| crystal | symmetry | system | theory | remark | work function Φ [eV] |
|---|---|---|---|---|---|
| Fe3Al (triiron aluminide) | - | (110)-cut slab, about 8 Å thick | r2SCAN | - | 4.73 |
| ZnMg2(001) slab | C2/m | 21.3 Å film | PBEsol | - | 3.51 |
| SnKAs(10-10) slab | P63mc | 14.2 Å film | r2SCAN | - | 3.40 |
| Sn4Pd(110) slab | Ccce | 8.6 Å film | LDA | - | 4.34 |
| Al2CuMg | - | (001)-cut slab, about 11 Å thick, with Tl for the outermost Al | PBEsol | - | 4.12 |
| Sn3SSe5 | - | chlorine on the selenium site (ClSe) (site 4 of 5) in a sheet, 1 in 15 | PBEsol | - | 5.19 |
| Sn3CGe2(11-20) slab | P3m1 | 6.1 Å film | PBE | - | 4.37 |
| LiFeP | P4/nmm | (100) surface, 7.3 Å film | PBEsol | doubtful | 4.29 |
| HfCu2P2(0001) slab | P-3m1 | 6.1 Å film | r2SCAN | doubtful | 4.12 |
| full-Heusler Ru2AlTi(110) slab | - | 4.3 Å film | r2SCAN | - | 4.63 |
| NbTiCN(110) slab | P4/mmm | 4.4 Å film | WC | - | 3.02 |
| VNb | - | (100)-cut slab, about 8 Å thick, with W for the outermost V | LDA | doubtful | 4.16 |